First-principles data

Within GGA-PBE, orthorhombic NH₃BH₃ (ammonia borane) in Pmn2₁, No. 31 is found to have a calculated direct band gap of 6.18 eV. rhombohedral YWN₃ in R3c, No. 161 was studied in HSE, where its calculated direct band gap equals 2.60 eV. Within HSE, CsK2Sb in Fm-3m is found to have a calculated direct band gap of 1.62 eV. In experiments on it, the band gap is 1.0 eV. Within HSE, monoclinic TlAgV₂O₆ in C2/c, No. 15 is found to have a calculated direct band gap of 3.61 eV.